Computed values

## Ru3Be(20-21) slab (space group P6_3/mmc)
r²SCAN results
electron work function: 4.93 eV

## HfWC2 (space group R3m)
r²SCAN results
average volume per atom: 11.3 A^3/atom

## L21 MgNi2Sb(110) slab, treated as non-magnetic
r²SCAN results
electron work function: 4.11 eV

## Rb2Mg2W3O12 (space group P2_13)
r²SCAN results
self-trapping energy EST for electrons: 1.14 eV
self-trapped electron level depth: 2.71 eV
electron self-trapping energy at a metal or metalloid site: 1.14 eV